Relaxed structures from a DFT study of Si on Ir's site at the 1/2⟨110⟩ 60° dislocation in Ir (Fm-3m)

They can include metastable forms and reference structures, such as a clean host or a free molecule. Learned potentials proposed many of the starting structures, and made any amorphous part.

The defect in the dipole's cell (Ir629Si), relaxed in PBEsol with the first 417 atoms held:
630
Lattice="41.2196 0 -0.6772 1.2199 26.5685 0.7014 0 0 8.1259" pbc="T T T"
Ir 34.02 0.874 -0.262
Ir 29.19 1.041 -0.292
Ir 24.336 1.26 -0.314
Ir 38.848 0.854 -0.192
Ir 35.643 3.057 -0.193
Ir 30.854 3.17 -0.224
Ir 26.027 3.374 -0.24
Ir 32.51 5.323 -0.163
Ir 27.737 5.492 -0.171
Ir 22.82 5.698 -0.175
Ir 40.429 3.069 -0.131
Ir 37.247 5.254 -0.142
Ir 24.94 7.872 -0.109
Ir 20.484 8.04 -0.073
Ir 26.536 10.019 -0.053
Ir 16.011 7.983 0.024
Ir 21.998 10.23 -0.01
Ir 23.564 12.403 0.025
Ir 17.475 10.246 0.074
Ir 19.005 12.484 0.07
Ir 15.953 14.682 0.139
Ir 20.551 14.695 0.09
Ir 22.118 16.889 0.12
Ir 12.946 10.178 0.213
Ir 14.444 12.432 0.158
Ir 11.351 14.57 0.23
Ir 23.715 19.074 0.159
Ir 25.382 21.24 0.206
Ir 11.497 7.925 0.259
Ir 9.859 12.287 0.304
Ir 27.056 23.379 0.269
Ir 28.732 25.497 0.338
Ir 23.893 25.694 0.313
Ir 8.376 9.992 0.387
Ir 5.27 12.09 0.448
Ir 6.76 14.384 0.36
Ir 2.274 7.549 0.544
Ir 6.922 7.704 0.468
Ir 3.773 9.811 0.503
Ir 2.463 0.949 0.604
Ir 3.997 3.19 0.607
Ir 0.762 5.301 0.563
Ir 5.506 5.436 0.586
Ir 7.292 1.122 0.678
Ir 8.803 3.365 0.669
Ir 10.305 5.602 0.677
Ir 12.145 1.304 0.775
Ir 17.028 1.386 0.948
Ir 13.699 3.519 0.879
Ir 21.9 1.357 1.022
Ir 18.641 3.585 1.041
Ir 36.431 0.846 1.119
Ir 31.609 0.943 1.074
Ir 26.766 1.15 1.052
Ir 33.252 3.097 1.143
Ir 28.447 3.265 1.122
Ir 23.597 3.489 1.104
Ir 15.245 5.711 1.092
Ir 38.034 3.048 1.187
Ir 34.88 5.274 1.2
Ir 39.614 5.263 1.228
Ir 30.131 5.398 1.186
Ir 25.317 5.599 1.183
Ir 20.22 5.746 1.175
Ir 27.206 7.746 1.238
Ir 18.258 8.008 1.315
Ir 22.705 7.995 1.259
Ir 24.265 10.141 1.319
Ir 2.131 25.277 1.271
Ir 19.733 10.259 1.379
Ir 21.284 12.469 1.398
Ir 22.851 14.649 1.43
Ir 5.482 23.209 1.39
Ir 6.988 25.452 1.382
Ir 13.752 7.978 1.495
Ir 15.216 10.219 1.49
Ir 16.726 12.467 1.462
Ir 13.652 14.636 1.533
Ir 18.251 14.704 1.465
Ir 24.428 16.827 1.468
Ir 15.171 16.891 1.512
Ir 19.802 16.921 1.481
Ir 12.038 19.034 1.535
Ir 16.707 19.131 1.51
Ir 21.382 19.122 1.511
Ir 8.789 21.141 1.481
Ir 13.537 21.285 1.504
Ir 18.272 21.353 1.531
Ir 10.291 23.387 1.456
Ir 15.081 23.522 1.514
Ir 11.82 25.629 1.454
Ir 12.154 12.372 1.579
Ir 9.054 14.484 1.645
Ir 10.546 16.768 1.584
Ir 7.398 18.868 1.626
Ir 23.007 21.306 1.554
Ir 24.653 23.467 1.613
Ir 19.867 23.557 1.579
Ir 16.652 25.742 1.564
Ir 21.483 25.749 1.647
Ir 9.222 7.81 1.74
Ir 10.664 10.097 1.656
Ir 7.565 12.187 1.735
Ir 5.95 16.577 1.71
Ir 26.309 25.604 1.682
Ir 6.079 9.893 1.807
Ir 0.049 0.886 1.904
Ir 1.602 3.119 1.934
Ir 3.131 5.362 1.928
Ir 4.603 7.618 1.871
Ir 4.875 1.031 1.997
Ir 6.399 3.274 1.99
Ir 7.892 5.521 1.958
Ir 9.719 1.218 2.072
Ir 11.224 3.461 2.081
Ir 14.583 1.353 2.225
Ir 19.468 1.397 2.347
Ir 16.165 3.555 2.34
Ir 12.782 5.647 2.277
Ir 34.02 0.874 2.447
Ir 29.19 1.041 2.416
Ir 24.336 1.26 2.395
Ir 21.138 3.581 2.435
Ir 38.848 0.854 2.517
Ir 35.643 3.057 2.515
Ir 30.854 3.17 2.485
Ir 26.027 3.374 2.469
Ir 32.51 5.323 2.546
Ir 27.737 5.492 2.538
Ir 17.706 5.741 2.507
Ir 22.82 5.698 2.534
Ir 40.429 3.069 2.577
Ir 37.247 5.254 2.567
Ir 24.94 7.872 2.6
Ir 20.484 8.04 2.636
Ir 16.011 7.983 2.732
Ir 26.536 10.019 2.656
Ir 21.998 10.23 2.698
Ir 23.564 12.403 2.733
Ir 4.559 25.355 2.693
Ir 17.475 10.246 2.783
Ir 19.005 12.484 2.778
Ir 15.953 14.682 2.848
Ir 20.551 14.695 2.799
Ir 17.486 16.921 2.847
Ir 22.118 16.889 2.828
Ir 6.395 21.055 2.807
Ir 11.166 21.22 2.848
Ir 7.888 23.301 2.78
Ir 12.688 23.464 2.837
Ir 9.407 25.544 2.772
Ir 12.946 10.178 2.922
Ir 14.444 12.432 2.867
Ir 11.351 14.57 2.938
Ir 12.857 16.839 2.896
Ir 9.711 18.96 2.923
Ir 14.371 19.093 2.871
Ir 19.045 19.142 2.863
Ir 23.715 19.074 2.867
Ir 25.382 21.24 2.915
Ir 15.905 21.333 2.87
Ir 20.639 21.343 2.898
Ir 17.475 23.554 2.904
Ir 14.233 25.7 2.857
Ir 11.497 7.925 2.968
Ir 9.859 12.287 3.013
Ir 8.244 16.68 2.993
Ir 27.056 23.379 2.977
Ir 22.258 23.529 2.953
Ir 28.732 25.497 3.046
Ir 23.893 25.694 3.022
Ir 19.07 25.762 2.969
Ir 8.376 9.992 3.096
Ir 6.76 14.384 3.069
Ir 6.922 7.704 3.177
Ir 3.773 9.811 3.212
Ir 5.27 12.09 3.156
Ir 2.463 0.949 3.312
Ir 3.997 3.19 3.316
Ir 0.762 5.301 3.272
Ir 5.506 5.436 3.295
Ir 2.274 7.549 3.253
Ir 7.292 1.122 3.386
Ir 8.803 3.365 3.377
Ir 10.305 5.602 3.386
Ir 12.145 1.304 3.484
Ir 13.699 3.519 3.587
Ir 17.028 1.386 3.657
Ir 21.9 1.357 3.731
Ir 18.641 3.585 3.749
Ir 36.431 0.846 3.828
Ir 31.609 0.943 3.783
Ir 26.766 1.15 3.761
Ir 28.447 3.265 3.831
Ir 23.597 3.489 3.813
Ir 15.245 5.711 3.801
Ir 38.034 3.048 3.895
Ir 33.252 3.097 3.852
Ir 34.88 5.274 3.908
Ir 39.614 5.263 3.937
Ir 30.131 5.398 3.894
Ir 25.317 5.599 3.892
Ir 20.22 5.746 3.883
Ir 27.206 7.746 3.947
Ir 18.258 8.008 4.023
Ir 22.705 7.995 3.968
Ir 24.265 10.141 4.028
Ir 2.131 25.277 3.98
Ir 19.733 10.259 4.088
Ir 21.284 12.469 4.106
Ir 22.851 14.649 4.139
Ir 5.482 23.209 4.098
Ir 6.988 25.452 4.091
Ir 13.752 7.978 4.203
Ir 15.216 10.219 4.199
Ir 16.726 12.467 4.17
Ir 13.652 14.636 4.241
Ir 18.251 14.704 4.174
Ir 24.428 16.827 4.177
Ir 15.171 16.891 4.221
Ir 19.802 16.921 4.19
Ir 12.038 19.034 4.244
Ir 16.707 19.132 4.218
Ir 21.382 19.122 4.219
Ir 8.789 21.141 4.19
Ir 13.537 21.285 4.213
Ir 18.272 21.353 4.239
Ir 10.291 23.387 4.164
Ir 15.081 23.522 4.222
Ir 11.82 25.629 4.163
Ir 12.154 12.372 4.288
Ir 10.546 16.768 4.292
Ir 7.398 18.868 4.335
Ir 23.007 21.306 4.263
Ir 24.653 23.467 4.322
Ir 19.867 23.557 4.287
Ir 16.652 25.742 4.273
Ir 9.222 7.81 4.449
Ir 10.664 10.097 4.365
Ir 7.565 12.187 4.444
Ir 9.054 14.484 4.353
Ir 5.95 16.577 4.419
Ir 26.309 25.604 4.39
Ir 21.483 25.749 4.355
Ir 6.079 9.893 4.516
Ir 0.049 0.886 4.613
Ir 1.602 3.119 4.642
Ir 3.131 5.362 4.637
Ir 4.603 7.618 4.579
Ir 4.875 1.031 4.705
Ir 6.399 3.274 4.699
Ir 7.892 5.521 4.667
Ir 9.719 1.218 4.78
Ir 11.224 3.461 4.79
Ir 14.583 1.353 4.933
Ir 16.165 3.555 5.048
Ir 12.782 5.647 4.985
Ir 29.19 1.041 5.125
Ir 24.336 1.26 5.103
Ir 19.468 1.397 5.056
Ir 21.138 3.581 5.144
Ir 34.02 0.874 5.156
Ir 38.848 0.854 5.226
Ir 35.643 3.057 5.224
Ir 30.854 3.17 5.194
Ir 26.027 3.374 5.178
Ir 27.737 5.492 5.246
Ir 17.706 5.741 5.216
Ir 22.82 5.698 5.243
Ir 40.429 3.069 5.286
Ir 32.51 5.323 5.254
Ir 37.247 5.254 5.275
Ir 24.94 7.872 5.308
Ir 20.484 8.04 5.344
Ir 16.011 7.983 5.441
Ir 26.536 10.019 5.365
Ir 21.998 10.23 5.407
Ir 23.564 12.403 5.442
Ir 4.559 25.355 5.402
Ir 17.475 10.246 5.492
Ir 19.005 12.484 5.487
Ir 20.551 14.695 5.508
Ir 22.118 16.889 5.537
Ir 6.395 21.055 5.516
Ir 7.888 23.301 5.489
Ir 12.688 23.464 5.546
Ir 9.407 25.544 5.481
Ir 12.946 10.178 5.63
Ir 14.444 12.432 5.576
Ir 11.351 14.57 5.647
Ir 15.953 14.682 5.556
Ir 12.857 16.839 5.605
Ir 17.486 16.921 5.556
Ir 9.711 18.96 5.631
Ir 14.371 19.093 5.58
Ir 19.045 19.142 5.572
Ir 23.715 19.074 5.576
Ir 11.166 21.22 5.557
Ir 25.382 21.24 5.623
Ir 15.905 21.333 5.579
Ir 20.639 21.343 5.607
Ir 17.475 23.554 5.613
Ir 14.233 25.7 5.565
Ir 11.497 7.925 5.676
Ir 9.859 12.287 5.722
Ir 8.244 16.68 5.702
Ir 27.056 23.379 5.686
Ir 22.258 23.529 5.662
Ir 23.893 25.694 5.73
Ir 19.07 25.762 5.678
Ir 8.376 9.992 5.804
Ir 6.76 14.384 5.778
Ir 28.732 25.497 5.755
Ir 6.922 7.704 5.885
Ir 3.773 9.811 5.921
Ir 5.27 12.09 5.865
Ir 2.463 0.949 6.021
Ir 3.997 3.19 6.024
Ir 0.762 5.301 5.981
Ir 5.506 5.436 6.003
Ir 2.274 7.549 5.961
Ir 7.292 1.122 6.095
Ir 8.803 3.365 6.086
Ir 10.305 5.602 6.094
Ir 12.145 1.304 6.192
Ir 13.699 3.519 6.296
Ir 17.028 1.386 6.366
Ir 21.9 1.357 6.439
Ir 36.431 0.846 6.537
Ir 31.609 0.943 6.492
Ir 26.766 1.15 6.47
Ir 28.447 3.265 6.539
Ir 23.597 3.489 6.521
Ir 18.641 3.585 6.458
Ir 15.245 5.711 6.509
Ir 38.034 3.048 6.604
Ir 33.252 3.097 6.561
Ir 34.88 5.274 6.617
Ir 39.614 5.263 6.645
Ir 30.131 5.398 6.603
Ir 25.317 5.599 6.6
Ir 20.22 5.746 6.592
Ir 27.206 7.746 6.655
Ir 18.258 8.008 6.732
Ir 22.705 7.995 6.677
Ir 24.265 10.141 6.737
Ir 2.131 25.277 6.689
Ir 19.733 10.259 6.796
Ir 21.284 12.469 6.815
Ir 22.851 14.649 6.848
Ir 5.482 23.209 6.807
Ir 6.988 25.452 6.799
Ir 13.752 7.978 6.912
Ir 15.216 10.219 6.908
Ir 16.726 12.467 6.879
Ir 18.251 14.704 6.882
Ir 24.428 16.827 6.886
Ir 15.171 16.891 6.929
Ir 19.802 16.921 6.899
Ir 16.707 19.132 6.927
Ir 21.382 19.122 6.928
Ir 8.789 21.141 6.899
Ir 13.537 21.285 6.922
Ir 18.272 21.353 6.948
Ir 10.291 23.387 6.873
Ir 15.081 23.522 6.931
Ir 11.82 25.629 6.871
Ir 12.154 12.372 6.997
Ir 13.652 14.636 6.95
Ir 10.546 16.768 7.001
Ir 7.398 18.868 7.043
Ir 12.038 19.034 6.952
Ir 23.007 21.306 6.971
Ir 24.653 23.467 7.03
Ir 19.867 23.557 6.996
Ir 16.652 25.742 6.982
Ir 10.664 10.097 7.074
Ir 9.054 14.484 7.062
Ir 5.95 16.577 7.128
Ir 26.309 25.604 7.099
Ir 21.483 25.749 7.064
Ir 9.222 7.81 7.158
Ir 6.079 9.893 7.224
Ir 7.565 12.187 7.153
Ir 0.049 0.886 7.322
Ir 3.131 5.362 7.346
Ir 4.603 7.618 7.288
Ir 4.875 1.031 7.414
Ir 1.602 3.119 7.351
Ir 6.399 3.274 7.407
Ir 7.892 5.521 7.376
Ir 9.719 1.218 7.489
Ir 11.224 3.461 7.498
Ir 14.583 1.353 7.642
Ir 12.782 5.647 7.694
Ir 19.468 1.397 7.765
Ir 16.165 3.555 7.757
Ir 21.138 3.581 7.852
Ir 17.706 5.741 7.925
Ir 4.559 25.355 8.11
Ir 6.395 21.055 8.225
Ir 7.888 23.301 8.198
Ir 9.407 25.544 8.19
Ir 12.857 16.839 8.313
Ir 17.486 16.921 8.265
Ir 9.711 18.96 8.34
Ir 14.371 19.093 8.289
Ir 19.045 19.142 8.28
Ir 11.166 21.22 8.266
Ir 15.905 21.333 8.287
Ir 20.639 21.343 8.316
Ir 12.688 23.464 8.254
Ir 17.475 23.554 8.321
Ir 14.233 25.7 8.274
Ir 8.244 16.68 8.411
Ir 22.258 23.529 8.371
Ir 19.07 25.762 8.387
Ir 34.147 7.499 -0.119
Ir 38.822 7.468 -0.116
Ir 29.503 7.643 -0.119
Ir 35.733 9.696 -0.086
Ir 40.366 9.703 -0.112
Ir 31.118 9.817 -0.073
Ir 37.289 11.902 -0.066
Ir 38.817 14.134 -0.057
Ir 40.329 16.381 -0.075
Ir 41.8 18.627 -0.056
Ir 32.693 11.98 -0.034
Ir 28.118 12.183 -0.007
Ir 34.277 14.164 0
Ir 29.713 14.351 0.036
Si 35.824 16.359 0.026
Ir 25.147 14.571 0.064
Ir 31.296 16.506 0.083
Ir 26.73 16.74 0.108
Ir 32.87 18.646 0.143
Ir 37.311 18.575 0.093
Ir 28.344 18.902 0.158
Ir 35.231 20.869 0.218
Ir 30.179 21.047 0.212
Ir 40.236 20.884 0.268
Ir 36.833 23.016 0.34
Ir 31.899 23.157 0.287
Ir 3.661 16.477 0.446
Ir 38.464 25.214 0.426
Ir 33.595 25.281 0.366
Ir 2.168 14.212 0.516
Ir 41.781 23.074 0.463
Ir 0.67 11.953 0.552
Ir 36.484 7.469 1.237
Ir 41.158 7.497 1.234
Ir 31.818 7.558 1.234
Ir 33.421 9.734 1.276
Ir 38.051 9.68 1.256
Ir 28.819 9.905 1.288
Ir 34.993 11.926 1.305
Ir 39.587 11.916 1.263
Ir 30.402 12.074 1.335
Ir 36.536 14.147 1.313
Ir 41.097 14.163 1.254
Ir 38.037 16.352 1.311
Ir 3.972 20.985 1.345
Ir 25.842 12.3 1.363
Ir 31.989 14.24 1.373
Ir 27.432 14.466 1.405
Ir 33.589 16.401 1.395
Ir 39.547 18.621 1.398
Ir 29.016 16.632 1.451
Ir 35.083 18.589 1.486
Ir 30.622 18.783 1.508
Ir 26.039 19 1.514
Ir 32.642 20.934 1.568
Ir 37.772 20.856 1.586
Ir 27.77 21.151 1.566
Ir 29.472 23.273 1.631
Ir 39.317 23.04 1.738
Ir 34.341 23.051 1.66
Ir 36.028 25.219 1.744
Ir 31.16 25.385 1.704
Ir 4.464 14.288 1.794
Ir 40.908 25.241 1.844
Ir 1.461 9.748 1.895
Ir 2.971 12.012 1.86
Ir 1.381 16.411 1.885
Ir 2.836 18.654 1.851
Ir 1.475 20.936 2.419
Ir 34.148 7.499 2.59
Ir 38.821 7.47 2.594
Ir 29.502 7.641 2.589
Ir 35.732 9.69 2.622
Ir 40.366 9.702 2.596
Ir 31.114 9.81 2.636
Ir 37.292 11.898 2.64
Ir 40.33 16.379 2.626
Ir 32.695 11.984 2.674
Ir 28.119 12.182 2.702
Ir 38.815 14.137 2.654
Ir 34.268 14.161 2.71
Ir 29.711 14.349 2.743
Ir 35.819 16.355 2.727
Ir 41.803 18.63 2.651
Ir 3.045 23.114 2.666
Ir 25.147 14.571 2.773
Ir 31.292 16.509 2.788
Ir 26.732 16.74 2.818
Ir 37.305 18.573 2.794
Ir 32.86 18.645 2.857
Ir 28.343 18.903 2.868
Ir 35.235 20.885 2.936
Ir 30.179 21.047 2.92
Ir 40.235 20.879 2.979
Ir 31.899 23.157 2.996
Ir 5.105 18.754 3.079
Ir 36.838 23.022 3.05
Ir 38.464 25.215 3.134
Ir 33.595 25.28 3.074
Ir 2.169 14.212 3.224
Ir 3.658 16.477 3.156
Ir 41.776 23.073 3.171
Ir 0.669 11.953 3.26
Ir 36.484 7.468 3.946
Ir 41.159 7.497 3.943
Ir 31.818 7.558 3.943
Ir 33.421 9.737 3.984
Ir 38.047 9.694 3.965
Ir 28.818 9.906 3.998
Ir 34.994 11.926 4.014
Ir 39.592 11.916 3.971
Ir 30.402 12.075 4.043
Ir 36.546 14.126 4.039
Ir 41.099 14.158 3.961
Ir 38.076 16.352 4.047
Ir 25.842 12.3 4.071
Ir 31.988 14.244 4.084
Ir 27.433 14.468 4.114
Ir 33.56 16.409 4.122
Ir 39.544 18.61 4.104
Ir 3.972 20.983 4.054
Ir 29.033 16.63 4.161
Ir 35.085 18.577 4.184
Ir 30.622 18.788 4.22
Ir 26.038 19.001 4.223
Ir 32.646 20.938 4.277
Ir 37.764 20.855 4.293
Ir 27.771 21.152 4.274
Ir 29.472 23.273 4.34
Ir 34.352 23.047 4.368
Ir 39.314 23.04 4.447
Ir 31.159 25.386 4.412
Ir 4.464 14.287 4.502
Ir 36.027 25.218 4.454
Ir 1.461 9.748 4.603
Ir 2.971 12.011 4.568
Ir 1.365 16.412 4.596
Ir 2.837 18.651 4.559
Ir 40.906 25.24 4.553
Ir 1.476 20.936 5.127
Ir 34.148 7.499 5.298
Ir 38.82 7.471 5.299
Ir 29.502 7.641 5.297
Ir 35.733 9.69 5.331
Ir 40.366 9.703 5.305
Ir 31.114 9.809 5.344
Ir 37.294 11.892 5.346
Ir 40.336 16.378 5.344
Ir 32.694 11.985 5.386
Ir 28.118 12.183 5.411
Ir 38.82 14.134 5.358
Ir 34.268 14.16 5.418
Ir 41.801 18.632 5.365
Ir 3.046 23.114 5.375
Ir 29.711 14.349 5.455
Ir 25.147 14.571 5.481
Ir 35.822 16.352 5.452
Ir 31.296 16.51 5.507
Ir 26.732 16.74 5.523
Ir 37.301 18.579 5.516
Ir 32.874 18.644 5.561
Ir 28.342 18.903 5.577
Ir 35.208 20.871 5.647
Ir 30.179 21.047 5.63
Ir 40.235 20.883 5.686
Ir 31.899 23.157 5.703
Ir 5.103 18.754 5.787
Ir 36.828 23.016 5.755
Ir 38.458 25.212 5.844
Ir 33.594 25.281 5.783
Ir 2.169 14.211 5.932
Ir 3.658 16.476 5.86
Ir 41.779 23.073 5.881
Ir 0.669 11.953 5.97
Ir 36.483 7.468 6.655
Ir 41.158 7.497 6.651
Ir 31.818 7.557 6.651
Ir 33.421 9.734 6.691
Ir 38.05 9.681 6.677
Ir 28.819 9.905 6.707
Ir 34.994 11.924 6.724
Ir 39.588 11.915 6.681
Ir 36.545 14.117 6.742
Ir 41.098 14.163 6.671
Ir 30.4 12.074 6.75
Ir 25.841 12.3 6.78
Ir 31.99 14.239 6.794
Ir 27.432 14.466 6.823
Ir 38.046 16.353 6.774
Ir 39.544 18.62 6.814
Ir 3.972 20.984 6.762
Ir 33.591 16.395 6.857
Ir 29.016 16.632 6.87
Ir 35.1 18.541 6.927
Ir 30.625 18.782 6.924
Ir 26.038 19 6.932
Ir 32.646 20.936 6.985
Ir 37.763 20.86 6.999
Ir 27.771 21.151 6.982
Ir 29.472 23.273 7.049
Ir 34.34 23.051 7.079
Ir 31.16 25.385 7.121
Ir 4.463 14.288 7.211
Ir 39.318 23.041 7.156
Ir 36.026 25.218 7.163
Ir 1.461 9.747 7.311
Ir 2.971 12.012 7.277
Ir 1.381 16.411 7.305
Ir 2.837 18.653 7.268
Ir 40.908 25.241 7.261
Ir 1.476 20.935 7.836
Ir 3.046 23.114 8.083
Ir 5.104 18.754 8.496
